Compound; Symmetry; Functional; Volume [Å³/atom]
RuMnNbSi; F-43m; r2SCAN; 13.3
TiCr3Li3O8; R-3m; r²SCAN+U; 9.5